First-principles data

AgIr2Zn9 in P4/mmm; DFT (r2SCAN); colour CIELAB (L*): 83; colour CIELAB (a*): 1; colour CIELAB (b*): 10; colour CIELAB (C*): 10
IrO6RhSr2 in C2/m; DFT (r2SCAN); calculated whole band gap of the insulating spin: 1.77 eV
K2N2O5Rb2 in Immm; hybrid DFT (HSE06); calculated least direct gap: 1.64 eV; calculated band gap with spin-orbit coupling: 1.41 eV; calculated least direct gap with spin-orbit coupling: 1.64 eV
La4RhCu in P21/m; DFT (r2SCAN); magnetic moment: 0.00 μB/atom
Ta11W in Cmmm; DFT (r2SCAN); formation energy: -0.01 eV/atom
Ba3Li2Si2 in Pbcm; DFT (r2SCAN); calculated band gap: 0.36 eV
BaO6Se2Zn in P21/c; DFT (r2SCAN); electrons per atom (filled shells, Ba 5p): 5.9; band centre from the valence band top (filled shells, Ba 5p): -10.40 eV; electrons per atom (filled shells, Zn 3d): 9.9; band centre from the valence band top (filled shells, Zn 3d): -4.34 eV; electrons per atom (filled shells, Se 4p): 2.1; band centre from the valence band top (filled shells, Se 4p): -4.62 eV
O8SrTe3 in C2/c; DFT (r2SCAN); electrons per atom (filled shells, Te 5s): 1.2; band centre from the valence band top (filled shells, Te 5s): -8.66 eV; electrons per atom (filled shells, Te 5p): 1.7; band centre from the valence band top (filled shells, Te 5p): -4.66 eV; electrons per atom (filled shells, O 2p): 5.0; band centre from the valence band top (filled shells, O 2p): -2.56 eV